{"compound": "Ca2SnO4", "space_group": "Pbam, No. 55", "system": "-1.5% uniaxial strain along [001]", "method": "DFT (PBE)", "lowest zone-center optical phonon frequency (negative if imaginary) [cm-1]": 99.97}
{"compound": "ordered Hg0.5Zn0.5Se", "space_group": "P3m1, No. 156", "system": "on the lattice of HgZnS2", "method": "DFT (LDA)", "lowest zone-center optical phonon frequency (negative if imaginary) [cm-1]": -26.88}